DFT results

formula	symmetry	functional	remark	heat of formation [eV atom⁻¹]
tetragonal Ni<sub>4</sub>Ti	I4/m, #87	DFT-r2SCAN	-	-0.3
Cs2NaWF6	Fm-3m	DFT (LDA)	doubtful: it includes the strain energy of another functional's geometry	-2.6
LaTi2GaC	P4/mmm	DFT (LDA)	doubtful: it includes the strain energy of another functional's geometry	-0.2
monoclinic Mg<sub>3</sub>S<sub>2</sub>Se	Cc, #9	SevenNet-l3i5 (machine-learned potential)	-	-1.4
CaScTaCu2	I-4m2	DFT-PBEsol	-	0.3
orthorhombic W<sub>5</sub>Ta	Cmmm, #65	rev-vdW-DF2	doubtful: it includes the strain energy of another functional's geometry	-0.1
trigonal Al<sub>3</sub>GaN<sub>3</sub>As	P3m1, #156	DFT-HSE06	-	-0.7
tetragonal Ni<sub>8</sub>CrV	P4/m, #83	DFT (LDA)	-	-0.1
tetragonal NiCu<sub>2</sub>W	I4/mmm, #139	SCAN	doubtful: it includes the strain energy of another functional's geometry	0.4
orthorhombic AgLi<sub>3</sub>Ba<sub>4</sub>As<sub>4</sub>	Imm2, #44	PET-MAD-S 1.6 (machine-learned potential)	-	-1.1
rhombohedral LaNaTe<sub>2</sub>	R-3m, #166	r2SCAN+rVV10	doubtful: it includes the strain energy of another functional's geometry	-1.7
rhombohedral H<sub>4</sub>SnNCl<sub>3</sub>	R3, #146	MACE-MPA-0 (machine-learned potential)	-	-0.9
trigonal ZnMnBaF<sub>6</sub>	P312, #149	DFT-PBEsol	-	-2.8
rhombohedral MgBaSe<sub>2</sub>	R3m, #160	DFT-r2SCAN	-	-1.8
tetragonal ordered GaAs<sub>0.25</sub>P<sub>0.5</sub>Sb<sub>0.25</sub>	I-4, #82	DFT-PBEsol	-	-0.3
monoclinic Zr<sub>2</sub>N<sub>2</sub>O	C2/m, #12	DFT (LDA)	doubtful: it includes the strain energy of another functional's geometry	-2.5
trigonal Al<sub>3</sub>YSc<sub>2</sub>N<sub>6</sub>	P3m1, #156	PET-MAD-S 1.6 (machine-learned potential)	-	-1.7
TaMoSi	Cmcm	DFT-PBEsol	-	-0.4
Cs2AcLaSeS3	Pm	MACE-MPA-0+D3(BJ) (machine-learned potential)	-	-1.9
monoclinic Al<sub>2</sub>Sc<sub>2</sub>InYN<sub>6</sub>	Cm, #8	SCAN+rVV10	doubtful: it includes the strain energy of another functional's geometry	-1.5
LaWN3	Cmcm	DFT (LDA)	-	-1.2
tetragonal V<sub>3</sub>Ta<sub>2</sub>HfC<sub>6</sub>	P4mm, #99	SCAN	doubtful: it includes the strain energy of another functional's geometry	-0.6
orthorhombic ordered Sr<sub>0.5</sub>Ca<sub>0.5</sub>O	Pnma, #62	DFT (LDA)	doubtful: it includes the strain energy of another functional's geometry	-3.1
hexagonal LiKTe	P-6m2, #187	DFT-PBEsol	-	-1.0
L12 Ni<sub>3</sub>V	-	r2SCAN+rVV10	-	-0.2
AgZn2AlSeS3	Cm	PET-MAD-S 1.6 (machine-learned potential)	-	-0.9
triclinic BiMg<sub>2</sub>AsP<sub>2</sub>	P1, #1	SCAN+rVV10	-	-0.3
tetragonal RuIrW<sub>2</sub>	I4/mmm, #139	DFT (LDA)	-	-0.1
Ba2Sr3Pd	Immm	r2SCAN+SOC	-	-0.2
tetragonal AgPtHf<sub>4</sub>	P4/mmm, #123	DFT-PBEsol	-	-0.4
monoclinic Al<sub>3</sub>BN<sub>2</sub>P<sub>2</sub>	Pm, #6	PET-OMat-S (machine-learned potential)	-	-0.7
tetragonal IrPtLaGe<sub>2</sub>	I-4m2, #119	LAK	-	-0.8